First-principles data

Task: estimate the DD-PBE0 on HSE06 geometries result for a beryllium-for-aluminum substitution complexed with a calcium-for-aluminum substitution in 2H-aluminum nitride (charge -1, spin 1/2, about C1 symmetry, nucleus: Al with 4 N at 1.85 to 1.92 Å, 1.92 Å from the atom with the most spin).
Answer: e²qQ/h of ²⁷Al 5.83 MHz and integrated spin magnetization in the atom's Voronoi volume 0.002 electrons

Task: estimate the r²SCAN on HSE06 geometries result for a fluorine-for-oxygen substitution complexed with a nitrogen-for-oxygen substitution in theta-alumina (charge +1, spin 1/2, on the O site with 3 Al at a mean 1.83 Å and the O site with 3 Al at a mean 1.79 Å, about C1 symmetry, nucleus: Al with 3 O at 1.75 to 1.79 Å and 1 N at 1.83 Å, 1.83 Å from the atom with the most spin).
Answer: e²qQ/h of ²⁷Al 5.11 MHz and integrated spin magnetization in the atom's Voronoi volume 0.002 electrons